DFT results

Within HSE06, a carbon–vacancy defect pair (C_{Al}–V_{Al}) in α-alumina (charge +3, spin 5/2, about C1 symmetry, nucleus: O with 4 Al at 1.86 to 2.07 Å, 2.46 Å from the atom with the most spin) is found to have a principal component of A(¹⁷O) with the smallest absolute value of 0.42 MHz, a ¹⁷O principal hyperfine coupling constant (middle by magnitude) of 1.39 MHz, a largest-magnitude principal value of the ¹⁷O hyperfine tensor of -14.3 MHz and a core contribution to the ¹⁷O Fermi contact term of 4.53 MHz. an O vacancy capturing one H in amorphous In-Ga-O (In:Ga = 2:1) (mean over sites, EF = E_CBM, vs. ½O2 and ½H2) was studied in HSE06 (remark: a learned potential made the glass; not checked against measurements), where its energy required to form the defect in charge state +1 equals 2.86 eV. Within RPBE ΔSCF on r2SCAN+rVV10 geometries, a surface Ir atom (bonded to 9 Ir, and to O of the adsorbate; 1.2 Å below the adsorbate-free surface's top heavy atom) beside intact adsorbed iPrOH on (111) surface of iridium with 25% of its fcc hollows occupied by oxygen in a 2×2 superstructure (surface coverage 0.98 nm⁻²) is found to have an Ir 4f7/2 core-level binding energy relative to EF (calibrated against one experimental peak) of 60.48 eV and a XPS chemical shift of Ir 4f7/2 from the substrate component of -0.33 eV. Zn0.67Mg0.33O (wurtzite), Ca content 8.33% of cation sites (stress-free, Zn28Mg16Ca4O48 SQS supercell, one configuration) was studied in PBEsol (remark: not checked against measurements), where its k_t² equals 15.7 %. Within binary-encounter-Bethe (BEB) theory on Hartree-Fock orbitals with an ωB97M-V threshold, gaseous SiH2(thf) (name: dihydrido(tetrahydrofuran)silicon) (remark: not checked against measurements) is found to have a rate coefficient for ionization by electron impact (Maxwell–Boltzmann distribution, k_BT_e = 2 eV) of 1.2e-15 m³/s, a rate coefficient for ionization by electron impact (Maxwell–Boltzmann distribution, k_BT_e = 3 eV) of 6.2e-15 m³/s, a rate coefficient for ionization by electron impact (Maxwell–Boltzmann distribution, k_BT_e = 5 eV) of 2.9e-14 m³/s and a rate coefficient for ionization by electron impact (Maxwell–Boltzmann distribution, k_BT_e = 10 eV) of 1.2e-13 m³/s. PF* dissociation into F* + P* over Si-terminated PtSi(011) (axis order b < a < c) was studied in r2SCAN+rVV10//rev-vdW-DF2 (remark: not checked against measurements), where its reaction energy relative to isolated adsorbed species, without coadsorbate interactions equals -1.45 eV. Ga adatom on a free-standing 1H-MoS2 monolayer with a nearest-neighbour S divacancy in the top layer was studied in HSE06+rVV10 on r2SCAN+rVV10 geometries (remark: not checked against measurements), where its top-to-bottom penetration barrier (Eb) from the as-landed adsorbed state equals 3.33 eV and its energy barrier for penetration through the sheet from below, measured from the landing site equals 2.98 eV. The reaction [C6H5N]H* + HfCl4 → [C6H5N]HfCl3* + HCl at a full inhibitor layer of aniline (bound by aniline + OH* → C6H6N* + H2O; 2.3 per nm²) on hydroxylated m-ZrO2(-111), bridging OH coverage 4.5 nm⁻² (lateral cell area 1.33 nm², under 10 Pa of gas) was studied in transition-state theory on HSE06-D3(BJ)//r2SCAN+rVV10 (remark: not checked against measurements; a higher saddle may lie on the way; from a constrained structure, not a true saddle; the true top may be higher; with estimated vibrations), where its log10 of the rate constant from the adsorbed state in s⁻¹ at 250 °C equals 2.1. Within r2SCAN+rVV10, wz-AlN:Mg,Zr with 8.33% Mg and 8.33% Zr as percentages of all cation sites ((0001) film, +3% biaxial strain, one Al40Mg4Zr4N48 SQS) (remark: this method missed its lab check) is found to have an εxx^∞ (x ⊥ c) of 4.64 and an out-of-plane optical dielectric constant (parallel to c) of 4.88. Within optB88-vdW//rev-vdW-DF2, the dissociation of adsorbed SiH2F into adsorbed SiH2 and F on Mo(321) (remark: the same calculation in rev-vdW-DF2 missed its lab check) is found to have an activation barrier relative to the adsorbed reactant of 0.63 eV. Si on Cu's site at the top of the slip by 1/6[11-2] on (111) in copper [Fm-3m] was studied in RPBE on r2SCAN geometries (remark: not checked against measurements), where its E_seg at the site nearest the fault plane, negative for binding equals -0.053 eV. The reaction Si-O + NH3 → Si-NH2 + H-O of one molecule with one Si-O bond in x = 1.75 composition of a-SiOₓ modeled by Si40O70 (a 1.63 Å bond chosen as representative, in a 144° Si–O–Si bridge, with 3 O and 1 Si on the attacked Si and 2 Si on the leaving O) was studied in rev-vdW-DF2 on r2SCAN+rVV10 geometries (remark: the same calculation in r2SCAN+rVV10 missed its lab check on reaction energies; the glass is a bond-switching model; other bonds change too), where its net reaction energy E_rxn (reference: molecule in vacuum and empty glass matrix, negative values favorable) equals 1.20 eV.